Simulation summary

Task: estimate the r2SCAN+rVV10 result for tetragonal Ag1 K1 Se1 (space group P4/nmm).
Answer: magnetic moment per atom 0.00 Bohr magnetons per atom

Task: estimate the r2SCAN+rVV10 result for a neutral sulfur monovacancy in triclinic Ba4 La1 S16 Sb1 Sr12 (space group P1̄).
Answer: M_tot(with vacancy) − M_tot(pristine) 0.18 μB

Q: What does DFT (r2SCAN) give for Mg2Ni21B6 (space group Fm-3m)?
A: The cell volume per atom is 9.8 Å³ per atom.

Q: What does DFT (r2SCAN) give for a neutral oxygen monovacancy in orthorhombic Na2 O7 Ru2 (space group Ima2)?
A: The M_tot(with vacancy) − M_tot(pristine) is 0.86 μB.